formula & symmetry & case & method & remark & result \\
\hline
ordered LiCl$_{0.8}$Br$_{0.2}$ & I4/mmm, no. 139 & at 16 GPa & PBEsol & - & cell parameter a 3.329 Å; cell parameter along the c axis 23.48 Å; density ρ 3.273 g/cm3; avg. NN distance r$_{NN}$ 2.309 Å; shortest Li–neighbor distance in the first coordination shell 2.285 Å; maximum distance from Li to its first-shell neighbors 2.439 Å \\
Zn2Cl3Br & P-6m2 & - & PBEsol & doubtful & hole eff. mass (directional harmonic avg.) 2.271 m0 \\
GaIn$_2$BP$_4$ & Pm, no. 6 & strained +1.5% in shear between [010] and [001] & PBE & doubtful: the gap is so narrow that the bands may be inverted & hole eff. mass (directional harmonic avg.) 0.175 m0 \\
YScAl$_2$O$_6$ & P$\bar{3}$m1, no. 164 & - & PBEsol & - & conduction-band effective mass 0.42 m0 \\
Zn2BiNbN4 & Pm & - & PET-OMAD-S (machine-learned potential) & - & E$_{form}$ -0.12 eV atom⁻¹ \\
PbSi$_5$C$_3$Ge$_3$ & Pm, no. 6 & - & LDA & doubtful: it includes the strain energy of another functional's geometry & E$_{form}$ 0.23 eV atom⁻¹ \\
WReS4 & P-6m2 & - & PW91 & - & density of electronic states g(E) within roughly 0.2 eV on either side of the Fermi level 0.512 states/eV per atom; spin polarization ratio near the Fermi energy 20.34 %; largest local spin magnetic moment μ$_{spin}$ 0.442 Bohr magnetons \\
BaSrZr2O6 & P4/mmm & - & PET-OMat-S (machine-learned potential) & - & mean atomic volume 14.9 Å³/atom \\
PtCoCuAl & P4mm, no. 99 & - & PBE & without LO-TO splitting & highest Γ-point phonon frequency 306 1/cm \\
TiSiC$_2$ & P3m1, no. 156 & - & r2SCAN & - & compression modulus 192 GPa \\
W$_2$VSi$_6$ & Fmmm, no. 69 & - & PBE & - & mean atomic volume 13.5 Å³/atom \\
ordered TaAs$_{1.5}$P$_{0.5}$ & Cm, no. 8 & under uniaxial strain of +1% in the [001] direction & PBEsol & without LO-TO splitting & highest Γ-point phonon frequency 343 1/cm \\
ordered Sn$_{0.5}$Ge$_{0.25}$Si$_{0.25}$ & R3m, no. 160 & under uniaxial strain of -3% in the [0001] direction & PET-OMAD-S (machine-learned potential) & - & energy difference ΔE with respect to the unstrained lattice 5.610 meV atom⁻¹; stress along the uniaxial loading direction (positive for tension) -2.215 GPa \\
Co$_2$AlNi & Pmmm, no. 47 & - & LDA & - & density of electronic states g(E) within roughly 0.2 eV on either side of the Fermi level 1.312 states/eV per atom; ⟨v$_F$⟩ 1.979 10⁵ m/s; spin polarization ratio near the Fermi energy -70.65 %; largest local spin magnetic moment μ$_{spin}$ 1.118 Bohr magnetons \\
Ga7SbAs8 & Pm & on the lattice of Ga7AlAs8 & r2SCAN & - & density of electronic states g(E) within roughly 0.4 eV on either side of the Fermi level 0.164 states/eV per atom \\
Ni$_5$Li$_4$Ga & P4/m, no. 83 & - & PBEsol & doubtful & density of electronic states g(E) within roughly 0.2 eV on either side of the Fermi level 0.513 states/eV per atom \\
Mg3Sb2 & P-3m1 & -1% biaxial strain in the (10-10) plane & SevenNet-0+D3(BJ) (machine-learned potential) & - & energy difference ΔE with respect to the unstrained lattice 0.909 meV atom⁻¹; ⟨σ$_∥$⟩ (tension positive) -0.575 GPa \\
BaCaTi2O6 & P4/mmm & - & PBEsol & doubtful & hole eff. mass (directional harmonic avg.) 1.128 m0 \\
Ni$_3$TeO$_6$ (nickel orthotellurate) & R3, no. 146 & -3% (0001) biaxial strain, out-of-plane dimension fixed & MACE-MPA-0 (machine-learned potential) & - & energy difference ΔE with respect to the unstrained lattice 29.57 meV atom⁻¹; ⟨σ$_∥$⟩ (tension positive) -16.13 GPa \\
In2Te3 & - & sheet, on the lattice of Sb2Te3 & PBE & - & CBM depth below vacuum 3.95 eV \\
B$_5$P$_4$Sb & Imm2, no. 44 & - & GFN1-xTB (tight binding) & - & lowest ω$_{opt}$(Γ) (< 0 if imaginary) 120.2 1/cm \\
Al$_7$P$_3$As$_4$ & C2, no. 5 & ε$_{biax}$ = -1% in the (001) plane & PBE & - & maximum distance from As to its first-shell neighbors 2.468 Å; ε$_{zz}$ (z normal to the (001) plane) 0.772 % \\
AgMg2GaSe4 & Pmn21 & +2.4% biaxial strain in the (010) plane & r2SCAN+D4 & - & energy difference ΔE with respect to the unstrained lattice 7.209 meV atom⁻¹; ⟨σ$_∥$⟩ (tension positive) 1.900 GPa \\
Ba$_2$MnFeO$_6$ & P4/mmm, no. 123 & - & PBE & - & density of electronic states g(E) within roughly 0.2 eV on either side of the Fermi level 0.317 states/eV per atom; spin polarization ratio near the Fermi energy 66.54 %; largest local spin magnetic moment μ$_{spin}$ 3.070 Bohr magnetons \\
BaFCl & P4/nmm, no. 129 & ε$_{biax}$ = -0.5% in the (100) plane & AM05 & - & hole eff. mass (directional harmonic avg.) 1.528 m0; energy difference ΔE with respect to the unstrained lattice 0.282 meV atom⁻¹; ⟨σ$_∥$⟩ (tension positive) -0.397 GPa \\
HfTa2NbO8 & Imm2 & -1% uniaxial strain along [010] & r2SCAN & - & density of electronic states g(E) within roughly 0.4 eV on either side of the Fermi level 0.288 states/eV per atom; energy difference ΔE with respect to the unstrained lattice 1.597 meV atom⁻¹; stress along the uniaxial loading direction (positive for tension) -3.814 GPa \\
NiPd & P-6m2 & - & PBEsol & - & polycrystalline shear wave velocity 2.429 km/s; Debye temperature from elastic wave velocities 348.4 K \\
In$_2$AlP$_3$ & P3m1, no. 156 & - & PET-OMat-S (machine-learned potential) & - & mean atomic volume 24.5 Å³/atom \\
Mn$_3$SnC & Pm$\bar{3}$m, no. 221 & ε$_{biax}$ = -1.2% in the (111) plane & PBEsol & - & mean atomic volume 11.2 Å³/atom \\
AgHF$_2$ (silver bifluoride) & R$\bar{3}$m, no. 166 & at 12 GPa & HSE06@PBE & - & computed energy band gap 3.33 eV \\
BaSrTa2O6 & Fm-3m & - & PW91 & - & density of electronic states g(E) within roughly 0.2 eV on either side of the Fermi level 0.223 states/eV per atom \\
alpha-cesium tin iodide & - & -2.4% (111) biaxial strain, out-of-plane dimension fixed & r2SCAN & doubtful: so small a gap may close between the k-points & computed energy band gap 0.04 eV \\